First-principles data

Ni4Ca3Ge4 (Immm) / DFT (r2SCAN) / V/N 16.9 Å³/atom
Sc5Te2(001) slab (Cmcm) / r²SCAN+rVV10 / workfunction 3.34 eV
RhGaF6 (R-3) / r²SCAN0 / V/N 11.5 Å³/atom
Al2Co3B2(101) slab (Cmmm) / r²SCAN+rVV10 / surface formation energy 2.07 J/m²
AlCdAsSe (R3m) / r²SCAN+rVV10 / bulk modulus 53 GPa
AgPS (I-4) / r²SCAN+rVV10 / total magnetic moment per atom 0.00 μB per atom
Zn12Sm(101) slab (I4/mmm) / DFT (r2SCAN) / surface formation energy 1.07 J/m²
Cr2F5 (C2/c) / a learned potential, on slabs that it relaxed and DFT didn't / mean surface energy γ of the equilibrium morphology (slabs relaxed by ML force field, not by DFT) 0.81 J/m² / fractional contribution of the dominant facet family to the Wulff surface area, using MLFF-relaxed rather than DFT-relaxed slabs 29 % / flatness of the Wulff polyhedron based on surface slabs relaxed only with a machine-learned force field 1.2 / elongation of the Wulff polyhedron based on surface slabs relaxed by a machine-learned force field instead of DFT 1.12 / sphericity of the equilibrium crystal shape from slabs relaxed with a machine-learning potential rather than DFT 0.92
Tc2ThSi2(001) slab (I4/mmm) / RPBE / E_ad of H using RPBE -0.23 eV / E_ad of S using RPBE -1.70 eV / DFT-RPBE ΔΔE_ads(H − S) 1.47 eV
ytterbium aluminium garnet (Al5Yb3O12) / hybrid DFT (HSE06) / computed direct gap E_g^dir 5.05 eV
Zr6Hf2N(20-21) slab (P-3m1) / DFT (r2SCAN) / workfunction 3.76 eV
TaS4 (P4/mcc) / DFT (r2SCAN) / computed energy band gap 0.00 eV
hexagonal In2ZnS4 (P-3m1) / r²SCAN+rVV10 / ΔE_f -0.76 eV/atom
GaY6Te3Se2 (C2/m), temperature: 300 / Boltzmann equation in r²SCAN+rVV10 / average relative linewidth ⟨Γ/ω⟩ at room temperature from the r2SCAN phonon Boltzmann equation 0.65 % / ratio of coherence conductivity κ_c to total lattice thermal conductivity κ_L at room temperature (BTE with the r2SCAN functional) 3.25 %
PaAg2 (P6/mmm), (11-22) surface / r²SCAN+rVV10 / workfunction 3.71 eV
CdP4 (P2_1/c) / HSE06 with spin-orbit coupling where it matters, averaged at 300 K, over all directions / avg. m_h* at the HSE06 level 0.27 m₀
NbGdO4 (I4_1/a) / DFT (r2SCAN) / largest atom-resolved magnetic moment 6.89 μ_B / μ_0M 0.00 T / energy change from FM to the most stable non-FM ordering -1 meV per magnetic atom
W8Ba7NaO32 (I-4) / B3LYP / total magnetic moment per atom 0.02 μB per atom
Ni2LiSe2 (P-3m1) / DFT (r2SCAN) / bulk modulus 62 GPa
Ga24Co11P (I4/mmm), dilute solid solution of phosphorus / DFT (r2SCAN) (remark: with the P on Ga) / impurity solution enthalpy 0.24 eV / enthalpy of solution of the dopant at saturation 1.16 eV / ΔV per solute atom -3.1 Å3
AlPdZr (Amm2) / DFT (r2SCAN) / V/N 17.2 Å³/atom
SrCeIr4Ge4 (P4/mmm), (001) surface / DFT (r2SCAN) / workfunction 1.74 eV
Ag2HfTe3 (C2/m) / the study of doping limits (r²SCAN+rVV10, against HSE06's band edges) / E_CBM − E_pin for n-type doping 0.53 eV / p-type doping limit above the VBM 0.03 eV / lower of the n-type and p-type doping limits 0.03 eV
α-MoSi2 (I4/mmm), (001) surface / RPBE (remark: on (001), next to Mo and Si) / E_a(N2(g) dissociative adsorption, RPBE) 1.33 eV / DFT-RPBE energy of side-by-side N2 dissociation products -1.21 eV